Computed values

| Compound | Space group | Functional | Density [g/cm^3] | Decomposition energy (negative if stable) [meV atom⁻¹] | Energy of cohesion [eV/atom] | D(E_F) [per eV per atom] |
|---|---|---|---|---|---|---|
| TiTa4S10 | R3m | r2SCAN+rVV10 | 6.17 | 36 | 5.84 | 0.55 |
| GaCuFe | No. 129 | r²SCAN | 8.43 | 50 | 3.87 | 0.35 |